DFT results

HSE06 hybrid DFT predicts that an O vacancy near the monoclinic-HfO₂(001)/amorphous-SiO₂ interface (0.2 Å into the monoclinic HfO2 from interface 1, at a site bonded to 2 Hf + 1 Si) (remark: one site in one model; this method missed its lab check) has a vertical level above valence band of monoclinic HfO2 (charge 0 to -1) of 6.09 eV, a relaxation energy after the vertical transition (charge 0 to -1) of 0.77 eV, a vertical level above valence band of monoclinic HfO2 (charge -1 to 0) of 4.13 eV, a relaxation energy after the vertical transition (charge -1 to 0) of 1.19 eV and a mass-weighted displacement ΔQ between the charge states (0/-1) of 4.7 amu^½ Å.